Task: estimate the DFT-HSE06 result for Cd at a substitutional site (CdGe) in diamond-cubic Ge (space group Fd3̄m) (at the measured lattice, charge -1, spin 1/2, about Cs symmetry, nucleus: Ge with 4 Ge at 2.45 Å, 3.93 Å from the atom with the most spin, mean of 2 alike) (remark: probably depends on the cell's size; sensitive to the k-mesh; the isotropic part lacks core polarization).
Answer: ⁷³Ge isotropic HF parameter a -4.15 MHz and uniaxial part (A∥ − A_iso)/2 of the Ge-73 hyperfine tensor -2.23 MHz